DFT results

Sr2AlNbO6 (space group Fm-3m, no. 225), Zn_Al center, 1 in 4 by r2SCAN+D3(BJ) (remark: doubtful) => net spin magnetic moment per cell 1 Bohr magnetons
MgO (space group P63mc, no. 186) by HSE06 => ΔHf -2.68 eV atom⁻¹; vs measured: MgO (periclase, Fm-3m): formation enthalpy = -143.84 kcal/mol
V3C2 (space group P4/mbm, no. 127) by LDA => density of states within about 0.4 eV of the Fermi energy 0.501 states/eV per atom
WCo2Pt (space group Cmcm) by MACE-MPA-0 (machine-learned potential) => ΔHf -0.17 eV atom⁻¹
CdInPSe, (11-20) surface slab, about 8 Å thick (on the ordered crystal's own axes), with As for the outermost P by optB86b-vdW => computed minimum direct band gap 1.239 eV
Ba4Pd3 (space group I-43d, no. 220), Ba_i (q = 0) center, 28-atom cell, Ba-rich by r2SCAN => E_form 1.91 eV
WSb2S (space group C2/m), (010) surface, 7.9 Å film by vdW-DF3-opt1 => density of states within about 0.2 eV of the Fermi energy 0.529 states/eV per atom
Ta4W3 (space group Cm, no. 8), (010) surface, 6.4 Å film by PBEsol => density of states within about 0.2 eV of the Fermi energy 1.125 states/eV per atom
BeCd3S4 (space group I-42m, no. 121), (100) surface, 14.0 Å film by EV93 => electron affinity (EA) 4.66 eV
YRhAl4Ge2 (space group R-3m, no. 166), (11-20) surface, 10.2 Å film by PBEsol => surface formation energy 1.38 J/m2
Nb4InB2P (space group P-6m2, no. 187), (11-20) surface, 6.5 Å film by SG4 => WF 3.72 eV
ordered Mo0.25W0.75O3 (space group Cm, no. 8) by r2SCAN+rVV10 => mass density 7.115 g cm⁻³, avg. NN distance rNN 1.785 Å, unit-cell parameter a 7.609 Å, b-axis lattice constant 7.472 Å, lattice parameter c 7.201 Å, β (conventional cell) 106.9 deg